Simulation summary

formula & symmetry & theory & lowest direct band-to-band transition energy minus band gap in DD-r2SCANH [eV] \\
\hline
Be2SiO4 & P21/c & DD-r2SCANH & 0.37 \\